Calculated properties

- Sb6TeSe5 [No. 156]: SevenNet-l3i5 (machine-learned potential) (remark: doubtful: it includes the strain energy of another functional's geometry) formation energy from the elements -0.19 eV atom⁻¹
- MgZnGe2O6 [No. 8]: DFT-PBE (remark: doubtful: it includes the strain energy of another functional's geometry) formation energy from the elements -1.63 eV atom⁻¹
- NbSiC2 [No. 186]: DFT-PBEsol formation energy from the elements 0.13 eV atom⁻¹
- TbPbCr3O7 [No. 35]: PBE+U formation energy from the elements -2.20 eV atom⁻¹